Computed values

* Ru2NiB2 (space group P4/mbm), neutral H interstitial, 40-atom cell: r²SCAN+SOC near-Fermi-level density of states (DOS, window half-width ≈ 0.4 eV) 0.609 states/eV per atom
* Ni12Y2P7 (space group P-6, No. 174), S substitutional on P (SP) (3-fold site), 1 in 14: r²SCAN+rVV10 near-Fermi-level density of states (DOS, window half-width ≈ 0.4 eV) 0.531 states/eV per atom